First-principles data

DFT-r2SCAN predicts that lanthanum sulfide (La2S3) [C2/m] has a formation enthalpy of -2.41 eV per atom. When La2S3 (Ce2S3 type, I-43d) is measured, the formation enthalpy is -292 kcal/mol (298 K). DFT-PBEsol predicts that Mg5Gd [P2/m] has a volume per atom of 24.3 Å³/atom. LDA+U gives Rb2Cu2HfS4 [C222] (+3% uniaxial strain along [001], other dimensions held) a calculated lowest direct bandgap of 2.877 eV. DFT-PBEsol predicts that Ag2InGaTe4 [I-4] has a volume per atom of 31.4 Å³/atom. HSE06+D3 predicts that copper(I) dicyanamide (CuC2N3) [Cmcm] (-1% biaxial strain in the (001) plane) has a volume per atom of 14.2 Å³/atom. DFT-r2SCAN predicts that BaAg2O2 [I41/amd] (remark: without LO-TO splitting) has a maximum zone-center phonon frequency (no LO-TO splitting) of 518 1/cm. PET-MAD-S 1.6 (machine-learned potential) predicts that Cu2InGaTe4 [I-42m] has an elastic constant C44 of 30.84 GPa, a Poisson's ratio (Voigt–Reuss–Hill average) of 0.312, a longitudinal acoustic velocity (polycrystalline average) of 3.626 km/s, a S-wave velocity of the polycrystalline material of 1.894 km/s and a Debye temperature derived from elastic moduli of 205.8 K. DFT-r2SCAN gives CsRbLi2HfSe4 [P2] a calculated energy gap of 3.08 eV.